r²SCAN gives SrRhPtSi₂ [I-4m2, tetragonal] an unscreened plasma frequency of 4.12 eV, a square root of the mean-square Fermi velocity of 4.33 ×10⁵ m/s, a ρλ of 14.6 ×10⁻¹⁶ Ω m², a minimum plasma energy ħω_p of 4.01 eV, a largest intraband plasma frequency of 4.33 eV and a product of bulk resistivity and mean free path (ρ0λ) along the optimal axis of 13.8 ×10⁻¹⁶ Ω m².
r²SCAN predicts that Pd4Pt2Zn [C2/m] has a nearest-neighbour Pd–Pt distance of 2.72 Å, a distance between nearest palladium atoms of 2.73 Å and a nearest-neighbour Pd–Zn distance of 2.73 Å.
r²SCAN gives Y₂MgGeC [P4/mmm, tetragonal] a λ at the reflectance dip of 400 nm and a reflectance at the dip of 42 %.
r2SCAN+rVV10 predicts that PtSnO4 [C2/m] has a n(O 2p) per atom summed over filled states of 4.9 and a barycentre of the filled part of the O 2p band referenced to the valence band edge Ev of -3.51 eV.
r2SCAN+rVV10 predicts that BaRhBiSb [Cmcm, orthorhombic] has a λ at the reflectance dip of 390 nm and a reflectance at the dip of 35 %.
r2SCAN+rVV10 gives C₅H₇BrO₂Pd [P-1, triclinic] a n(Pd 4d) per atom summed over filled states of 8.9, a barycentre of the filled part of the Pd 4d band referenced to the valence band edge Ev of -1.47 eV, a n(H 1s) per atom summed over filled states of 0.7, a barycentre of the filled part of the H 1s band referenced to the valence band edge Ev of -5.61 eV, a n(C 2p) per atom summed over filled states of 2.7 and a barycentre of the filled part of the C 2p band referenced to the valence band edge Ev of -5.20 eV.
r2SCAN+U+rVV10 gives molysite (iron trichloride) a separation of the two highest valence bands in the VBM spin channel of 0.00 eV.
r²SCAN gives Ti₃NiPd₃As₄ [Pm, monoclinic] a 44 component of the elastic stiffness tensor in Voigt notation of 54.4 GPa, a 55 component of the elastic stiffness tensor in Voigt notation of 55.0 GPa, a 66 component of the elastic stiffness tensor in Voigt notation of 75.7 GPa, a 15 component of the elastic stiffness tensor in Voigt notation of 1.0 GPa, a 25 component of the elastic stiffness tensor in Voigt notation of -1.9 GPa and a 35 component of the elastic stiffness tensor in Voigt notation of 6.1 GPa.